{"formula": "bare bixbyite Y2O3(111)", "case": "surface Y atom (bonded to 6 O; 1.0 Å below the surface's top heavy atom; one of 4 alike)", "xc": "r2SCAN ΔSCF on r2SCAN+rVV10 geometries", "remark": "its lab check passed, but had no case like this; less sure for a transition metal in a compound", "Y 3d5/2 BE shift from the substrate signal [eV]": -0.36, "Y 3d5/2 core-level shift excluding final-state screening, relative to the same line of the substrate [eV]": -0.46, "ΔBE_final(Y 3d5/2) vs. substrate peak [eV]": 0.10}